First-principles data

r²SCAN gives a (001) slab of tetragonal MoNi2 (space group I4/mmm, No. 139) (21.5 Å film) a work function Φ of 4.16 eV.
LDA gives a (001) slab of tetragonal Hf2Ir (space group I4/mmm, No. 139) (15.6 Å film) a work function Φ of 4.39 eV.
GGA-PBEsol predicts that a (100) slab of tetragonal SrTaIr (space group P4/nmm, No. 129) (11.3 Å film) has a work function Φ of 3.26 eV.
r²SCAN+D3(BJ)-ATM predicts that the (010) surface of V5Si (space group Cmmm) (12.2 Å film) has a work function Φ of 5.05 eV.
r²SCAN predicts that a (010) slab of monoclinic WIrRh (space group P21/m, No. 11) (10.8 Å film) has a work function Φ of 5.08 eV.
GGA-PBEsol predicts that a (10-11) slab of D019 Fe3Ge (space group P63/mmc, No. 194) (6.0 Å film) has a work function Φ of 4.34 eV.
r²SCAN gives a (11-20) slab of trigonal HfNbCSn (space group P-3m1, No. 164) (6.5 Å film) a work function Φ of 3.73 eV.
GGA-PBEsol predicts that a (010) slab of monoclinic ScHf2Zr3N6 (space group C2/m, No. 12) (14.4 Å film) has a work function Φ of 2.98 eV.
MVS gives the (110) surface of Ta3V (space group Fm-3m) (6.8 Å film) a work function Φ of 4.99 eV.
HSE gives a (10-11) slab of AlB2-type ScB2 (4.3 Å film) a work function Φ of 3.48 eV. Measurements on ScB2 (P6/mmm) find a work function of 2.8 eV (Richardson value, stabilized emission, A = 4.6 A/cm2/K2, thermionic emission).
r²SCAN predicts that the (001) surface of AuHf (space group P4/nmm) (12.5 Å film) has a work function Φ of 4.07 eV.
HSE gives a (100) slab of orthorhombic K2PdTe2 (space group Immm, No. 71) (12.0 Å film) (remark: doubtful) a work function Φ of 3.44 eV.
HSE predicts that the (010) surface of BaPtAuBiSb (space group P21/m) (9.6 Å film) has a work function Φ of 3.77 eV.
HSE12s predicts that a (11-20) slab of trigonal PdNi2InSb (space group P3m1, No. 156) (6.3 Å film) has a work function Φ of 4.58 eV.
GGA-PBEsol gives a slab cut parallel to the (11-20) plane of IrRhZn4Si2 (about 8 Å thick, with Pt for the outermost Ir) a work function Φ of 4.74 eV.
WC gives a (110) film of RhCu4Al5 (about 9 Å thick ({310} on the underlying cubic axes), with Ag for the outermost Cu) a work function Φ of 4.21 eV.